{"compound": "AcZn2VN4", "space_group": "#121", "method": "BEEF-vdW", "electron effective mass m* [m_0]": 0.87}
{"compound": "TaNbNi2Al4", "space_group": "#8", "system": "(010) slab, 7.5 Å thick film", "method": "BEEF-vdW", "calculated VBM–CBM gap [eV]": 0.00}
{"compound": "AlICl6", "space_group": "#4", "system": "tellurium-on-iodine substitution (TeI), site fraction 1/6", "method": "r²SCAN", "total magnetic moment per cell [Bohr magnetons]": 1, "largest atomic spin magnetic moment [Bohr magnetons]": 0.330}
{"compound": "Y3PtPd2Sn3", "space_group": "P-62m", "system": "(10-10) surface, 12.9 Å film", "method": "HSE", "calculated VBM–CBM gap [eV]": 0.00}
{"compound": "IrPd3Ni4Si8", "space_group": "Cm", "method": "r2SCAN+rVV10", "DOS within ~0.4 eV of E_F [states/eV per atom]": 0.277}
{"compound": "MgSn3Zn2O6", "space_group": "#25", "system": "neutral magnesium self-interstitial (Mg(i)), supercell of 24 atoms", "method": "HSE06+D3", "calculated largest spacing between adjacent energy levels near the Fermi level [eV]": 0.519, "calculated HOMO-LUMO energy gap ΔE_HL [eV]": 0.519}
{"compound": "VCr3Fe10", "space_group": "#38", "method": "r²SCAN", "remark": "doubtful", "formation enthalpy [eV atom⁻¹]": 0.08}
{"compound": "PtCu2Al", "space_group": "#119", "system": "germanium-on-aluminum substitution (GeAl), site fraction 1/8", "method": "r²SCAN", "substitution energy [eV]": 1.39}
{"compound": "ZnGeAs2", "space_group": "P-4m2", "system": "Al substituting for Ge, 1 in 8", "method": "LDA", "remark": "doubtful: it includes the strain energy of another functional's geometry", "substitution energy [eV]": -0.61}
{"compound": "VW3CN3", "space_group": "#156", "system": "(11-20) slab, 7.1 Å thick film", "method": "mBEEF", "work function Φ [eV]": 4.75}
{"compound": "Ba4InO", "space_group": "#88", "system": "(001) slab, 9.0 Å thick film", "method": "HSE", "work function Φ [eV]": 2.02}
{"compound": "GaAl6P2As5", "space_group": "Imm2", "system": "neutral As vacancy (site 1 of 5), 28-atom cell, from the pure elements", "method": "r²SCAN", "formation energy E_f [eV]": 4.24}
{"compound": "MnFeNi6", "space_group": "P4/mmm", "method": "WC", "remark": "doubtful: it includes the strain energy of another functional's geometry", "formation enthalpy [eV atom⁻¹]": -0.10}
{"compound": "Zr4C3P", "space_group": "#166", "method": "GGA-PBEsol", "lowest optical phonon frequency at Γ (imaginary shown as negative) [cm⁻¹]": 121.6}
{"compound": "Ta2Co2Al", "space_group": "#127", "system": "(100) slab, 13.6 Å thick film", "method": "r2SCAN+rVV10", "DOS within ~0.2 eV of E_F [states/eV per atom]": 0.709}
{"compound": "SrPd2Ga5", "space_group": "#71", "system": "barium-on-strontium substitution (BaSr), site fraction 1/4", "method": "HSE", "DOS within ~0.4 eV of E_F [states/eV per atom]": 0.266}
{"compound": "FeZnO3", "space_group": "R-3", "system": "Cu substituting for Zn, 1 in 8", "method": "GGA-PBEsol", "DOS within ~0.4 eV of E_F [states/eV per atom]": 0.526, "spin polarization near the Fermi level [%]": -87.01, "total magnetic moment per cell [Bohr magnetons]": 17, "largest atomic spin magnetic moment [Bohr magnetons]": 1.645}
{"compound": "1T-vanadium diselenide", "system": "aluminum-on-vanadium substitution (Al(V)), site fraction 1/9", "method": "PBEsol+DMFT", "long-time d-shell moment in the paramagnet (maximum over sites) [Bohr magnetons]": 0.743, "max. d-shell μ_inst [Bohr magnetons]": 1.989}
{"compound": "Co2AgSn4", "space_group": "#166", "system": "(10-11) slab, 3.6 Å thick film", "method": "LDA", "remark": "doubtful: it includes the strain energy of another functional's geometry", "surface energy σ [J/m^2]": 1.12}
{"compound": "Ni2AlP", "space_group": "#14", "method": "r2SCAN+rVV10", "volume [Å³/atom]": 12.1}
{"compound": "Ac2SiBr2", "space_group": "#164", "method": "rVV10", "bulk modulus B_0 [GPa]": 28}
{"compound": "GaAl3SbPAs2", "space_group": "#38", "method": "PET-OMat-S (machine-learned potential)", "polycrystalline longitudinal sound velocity [km/s]": 5.361, "transverse acoustic velocity v_T in polycrystalline form [km/s]": 3.068, "Debye temperature from elastic constants [K]": 350.1}
{"compound": "MnPdP", "space_group": "P-62m", "system": "neutral H interstitial, 27-atom cell", "method": "GGA-PBEsol", "maximum host-atom displacement Δr_max [Å]": 0.136}
{"compound": "ScCr6Ge6", "space_group": "#191", "method": "LDA", "DOS within ~0.4 eV of E_F [states/eV per atom]": 0.834}
{"compound": "Zr4CoPd", "space_group": "#124", "system": "(101) slab, 8.2 Å thick film", "method": "HSE12", "DOS within ~0.2 eV of E_F [states/eV per atom]": 0.562}
{"compound": "AlB2", "space_group": "P6/mmm", "system": "P substituting for B, 1 in 48", "method": "OFR2", "DOS within ~0.4 eV of E_F [states/eV per atom]": 0.134}
{"compound": "ScTe (scandium monotelluride)", "space_group": "#194", "system": "tin-on-scandium substitution (SnSc), 6.25% Sn substitution", "method": "TM", "DOS within ~0.4 eV of E_F [states/eV per atom]": 0.639}
{"compound": "CrSnO4", "space_group": "#119", "system": "(100) slab, 3.8 Å thick film", "method": "HSE", "VBM depth below vacuum [eV]": 7.78}
{"compound": "ThAu2Si2", "space_group": "#139", "method": "GGA-PBEsol", "volume [Å³/atom]": 18.7}
{"compound": "KMo6S8", "space_group": "#148", "system": "chlorine-on-sulfur substitution (ClS) (3-fold site), site fraction 1/16", "method": "r²SCAN", "DOS within ~0.4 eV of E_F [states/eV per atom]": 0.533}
{"compound": "Fe2AlCd11", "space_group": "#8", "method": "r²SCAN", "volume [Å³/atom]": 20.1}
{"compound": "Ni3InAl2", "space_group": "#123", "method": "GGA-PBEsol", "lowest optical phonon frequency at Γ (imaginary shown as negative) [cm⁻¹]": 105.5}